DFT results

Crystal  Space group  Case  Functional  Result
tetragonal strontium cadmium hafnium oxide SrCdHf2O6  P4_2/nmc, #137  -  DFT-r2SCAN  magnetization M 0.00 μB/atom
Fe$_3$ZrSc$_2$Ge$_3$  Pnma, No. 62  -  DFT-PBEsol  magnetization M 0.00 μB/atom
PtCu$_4$O$_5$  Cccm, No. 66  -  r²SCAN+U+rVV10  mass density 7.94 g/cm^3; formation energy with respect to competing phases 2 meV per atom
CoZr3S6  Cm  -  DFT-r2SCAN  mass density 4.23 g/cm^3; formation energy with respect to competing phases 26 meV per atom; energy of cohesion 5.54 eV/atom
Ti$_3$Mn$_2$N$_5$  I4/mmm, No. 139  -  DFT-r2SCAN  mass density 5.64 g/cm^3; formation energy with respect to competing phases 20 meV per atom; energy of cohesion 5.83 eV/atom; electronic DOS g(E$_F$) 0.26 per eV per atom
CuRu3O8  Cmmm  -  r²SCAN+U  calculated VBM–CBM gap 0.00 eV
NiBaC  P3, No. 143  -  DFT-r2SCAN  mass density 4.90 g/cm^3; formation energy with respect to competing phases 99 meV per atom; energy of cohesion 4.79 eV/atom; electronic DOS g(E$_F$) 0.48 per eV per atom
Nb$_2$PbBa$_5$S$_{10}$  Fmm2, No. 42  -  DFT-r2SCAN  mass density 4.66 g/cm^3; formation energy with respect to competing phases 94 meV per atom; energy of cohesion 4.85 eV/atom; electronic DOS g(E$_F$) 0.13 per eV per atom
rock-salt VH  Fm-3m  (110) surface  DFT-r2SCAN  WF 4.23 eV
Ti$_8$O$_{13}$  R$\bar{3}$, No. 148  -  r²SCAN+U  elastic shear modulus 67 GPa; modulus of elasticity 176 GPa
Mn(SO4)(OH)  C2/c  -  r²SCAN+U  maximum local magnetic moment 3.36 Bohr magnetons; J$_s$ 0.00 T; FM stabilisation energy against the most favourable competing order -9 meV per magnetic atom
NbFe4Al8  I4/mmm  double counting: fixed, bands: pbesol, kelvin: 600  PBEsol+DMFT at 600 K with a fixed double counting, paramagnetic  paramagnetic DMFT band gap 0.0 eV; DMFT mass renormalization 2.43; γ$_{DMFT}$ per f.u. 143.2 mJ/(mol K²); largest PM-state long-lived site magnetic moment along one axis calculated with DMFT 0.93 Bohr magnetons; highest DMFT-calculated instantaneous local moment along the quantization axis 1.87 Bohr magnetons